DFT results

PET-OMat-S (machine-learned potential) run on Ti4Sn2CN (space group No. 164) finished: volume = 14.8 Å³/atom
r²SCAN run on Ba2GaTaO6 (space group No. 225) finished: volume = 13.1 Å³/atom